First-principles data

Within r2SCAN+D4, NaLi$_{2}$AgI$_{4}$ [I$\bar{4}$2m] (under uniaxial strain of -4.5% in the [110] direction, other dimensions fixed) is found to have an energy relative to the unstrained cell of 5.382 meV/atom and a uniaxial stress, positive in tension of -1.108 GPa.